According to RPBE+U, SnZnO2 [P3m1] has an electron effective mass of 0.63 m_e. At the r2SCAN+rVV10 level, PbBeS2 [P-6m2] (remark: doubtful) shows an electron effective mass of 1.36 m_e. At the GGA-PBE level, ordered Cd0.2Zn0.8Te [I-4m2, #119] (-0.5% uniaxial strain along [001]) shows an electron effective mass of 0.09 m_e. According to GFN1-xTB (tight binding), W4SSe6Te [Cm] (-1.5% biaxial strain in the (100) plane) (remark: doubtful) has an electron effective mass of 0.51 m_e. At the GGA-PBEsol level, Ge2ZrTiO6 [I4mm] shows an electron effective mass of 0.43 m_e. At the GGA-PBEsol level, ordered Ge2Sn0.5Si0.5N4 [R3m, #160] shows an electron effective mass of 0.41 m_e. At the r²SCAN level, Nb2O5 [Cmmm, #65] (+2% uniaxial strain along [001]) (remark: doubtful) shows an electron effective mass of 0.43 m_e. Experiment gives Nb2O5 (α) an electron mass of 4 m_e (oxygen-deficient, n-type, Seebeck effect). At the rev-vdW-DF2 level, ordered GeS0.375Se0.5Te0.125 [Pm, #6] (+3% shear strain between [001] and [010]) shows an electron effective mass of 0.24 m_e.